{"compound": "Pb1 Se1 Te1 Zn1", "space_group": "P3m1", "method": "DFT-LDA", "remark": "doubtful: it includes the strain energy of another functional's geometry", "E_form [eV per atom]": -0.2}
{"compound": "InGa4Al3As8", "space_group": "Pm", "system": "Fe substituting for Ga (site 4 of 4), 1 in 16", "method": "HSE", "theoretical width of the largest electronic gap close to E_F [eV]": 1.082, "theoretical highest occupied to lowest unoccupied eigenvalue gap [eV]": 1.082, "total spin magnetic moment of the cell [μB]": 5, "highest spin magnetic moment among all atomic sites [μB]": 3.811}
{"compound": "RuPS", "space_group": "P21/c", "system": "(100) surface, 10.7 Å film", "method": "HSE", "E_vac − E_CBM [eV]": 4.6}
{"compound": "Li1 Na1 S4 Sb1 Sc1", "space_group": "P2/m", "method": "GGA-PBEsol", "crystallographic density D_x [g cm⁻³]": 3.408, "mean NN distance [angstrom]": 2.642, "unit-cell parameter a [angstrom]": 6.652, "unit-cell edge length b [angstrom]": 3.781, "c-axis length [angstrom]": 6.661, "β angle of the conventional unit cell [degrees]": 109.1}